DFT results

L12 AgCu3 [Pm-3m]; PBEsol; N(E) within ~0.4 eV of EF 0.308 states/eV per atom
Ca3Ag3Ga [P-1, #2], Hg replacing Ga (HgGa), 1 in every 4 substituted; LDA; N(E) within ~0.4 eV of EF 0.569 states/eV per atom
Zr3AlO [Cmcm, #63], neutral Al interstitial (Al_{i}), simulation box of 30 atoms; r²SCAN+SOC; N(E) within ~0.4 eV of EF 0.555 states/eV per atom
Fe6Pd8CoNi [Cmmm, #65]; BEEF-vdW; N(E) within ~0.4 eV of EF 0.817 states/eV per atom; spin polarization around the Fermi energy -64.51 %; max. atomic spin moment ms 3.065 Bohr magnetons
NbWMo2Te8 [Pm], Se substituting for Te (site 7 of 8), 1 in 32; rVV10; N(E) within ~0.4 eV of EF 0.404 states/eV per atom
SrCuP [P-6m2, #187], La replacing Sr (LaSr), 1 in every 8 substituted; HSE06; N(E) within ~0.4 eV of EF 0.211 states/eV per atom
Ti3Co4Cu [R-3m, #166], Pt replacing Co (PtCo) (next to 6 Co, 3 Cu and 5 Ti), 1 in every 16 substituted; r2SCAN; N(E) within ~0.4 eV of EF 0.604 states/eV per atom; spin polarization around the Fermi energy 10.01 %; net spin magnetisation per cell 6.8 Bohr magnetons; max. atomic spin moment ms 1.191 Bohr magnetons
Zr6NbC7 [R-3m, #166], neutral C vacancy (VC) (site 4 of 4), simulation box of 42 atoms; HSE12; N(E) within ~0.4 eV of EF 0.167 states/eV per atom
Ru2RhPt [P4mm, #99], neutral antisite Pt on the Rh sublattice (PtRh), simulation box of 32 atoms; vdW-DF-cx; N(E) within ~0.4 eV of EF 1.074 states/eV per atom
ScFe2Al4 [I4/mmm, #139], neutral antisite Sc on the Al sublattice (ScAl), simulation box of 28 atoms; r2SCAN; N(E) within ~0.4 eV of EF 0.517 states/eV per atom; spin polarization around the Fermi energy -8.62 %; net spin magnetisation per cell 14.89 Bohr magnetons; max. atomic spin moment ms 2.260 Bohr magnetons
Pt7Al [Fm-3m, #225], Hg replacing Al (HgAl), 1 in every 4 substituted; HSE06; N(E) within ~0.4 eV of EF 0.767 states/eV per atom
Au4CuInSn6 [R3, #146], Pt replacing Au (PtAu) (site 1 of 4), 1 in every 8 substituted; r2SCAN; N(E) within ~0.4 eV of EF 0.363 states/eV per atom